La(111) (Fm-3m)/BaS(100) (Fm-3m) junction
functional: r2SCAN+rVV10
minimum interfacial distance: 2.90 Å
dipole-induced potential shift at the interface: 1.32 eV

CuAu3(110) (Pm-3m)/SiGe(110) (F-43m) junction
functional: r2SCAN+rVV10
minimum interfacial distance: 2.43 Å
dipole-induced potential shift at the interface: -0.0792 eV

YH2(111) (Fm-3m)/Bi2GeTe4(0001) (R-3m) junction, lattice match 2
functional: r2SCAN+rVV10
minimum interfacial distance: 2.83 Å
dipole-induced potential shift at the interface: -1.58 eV

Au(110) (Fm-3m)/TlBiS2(10-14) (R-3m) junction
functional: r2SCAN+rVV10
minimum interfacial distance: 2.44 Å
dipole-induced potential shift at the interface: 1.31 eV

Fm-3m Pt(100) on Cmc21 Bi2SiO5(100), fit 3
functional: r2SCAN+rVV10
minimum interfacial distance: 2.02 Å
dipole-induced potential shift at the interface: 0.0382 eV

LaMg3(100) (Fm-3m)/SnSe(010) (Cmcm) junction
functional: r2SCAN+rVV10
minimum interfacial distance: 2.79 Å
dipole-induced potential shift at the interface: -0.643 eV

TiSi2(010) (Cmcm)/Cd2GeAs4(101) (Pnma) junction, lattice match 3
functional: r2SCAN+rVV10
minimum interfacial distance: 2.57 Å
dipole-induced potential shift at the interface: -0.756 eV

ThN(111) (Fm-3m)/La2O2S(0001) (P-3m1) junction
functional: r2SCAN+rVV10
minimum interfacial distance: 2.41 Å
dipole-induced potential shift at the interface: 2.64 eV

Cu(111) (Fm-3m)/SiSe2(100) (Ibam) junction, lattice match 4
functional: r2SCAN+rVV10
minimum interfacial distance: 2.46 Å
dipole-induced potential shift at the interface: 0.934 eV

Fm-3m Al(111) on R-3m TlBiS2(0001)
functional: r2SCAN+rVV10
minimum interfacial distance: 2.98 Å
dipole-induced potential shift at the interface: 0.237 eV

Fm-3m Fe3Si(111) on R3m ZrCl2(0001)
functional: r2SCAN+rVV10
minimum interfacial distance: 2.64 Å
dipole-induced potential shift at the interface: 0.412 eV

I4/mmm Hf3Te2(001) on C2/c NdNbO4(110)
functional: r2SCAN+rVV10
minimum interfacial distance: 3.08 Å
dipole-induced potential shift at the interface: 0.0226 eV

Al(100) (Fm-3m)/AgCu2PS4(110) (Pmn21) junction, lattice match 3
functional: r2SCAN+rVV10
minimum interfacial distance: 2.37 Å
dipole-induced potential shift at the interface: -0.281 eV

Nb3Sn(110) (Pm-3n)/Ca2Al2O5(010) (Ima2) junction
functional: r2SCAN+rVV10
minimum interfacial distance: 2.02 Å
dipole-induced potential shift at the interface: 0.490 eV

ScAs(100) (Fm-3m)/CdGeAs2(100) (I-42d) junction
functional: r2SCAN+rVV10
minimum interfacial distance: 2.38 Å
dipole-induced potential shift at the interface: -0.231 eV

Ibam Ba2ZnBi2(010) on P3221 SiO2(01-11)
functional: r2SCAN+rVV10
minimum interfacial distance: 2.39 Å